Computed values

Task: estimate the ωB97X-D3(BJ) result for gaseous Co(MeCp)(chd)⁺ (doublet, cation of: (1,3-cyclohexadiene)(methylcyclopentadienyl)cobalt).
Answer: shortest Co-C distance (center to ligand) 2.033 Å, longest Co-C distance (center to ligand) 2.127 Å and MeCp-Co-chd angle 164 degrees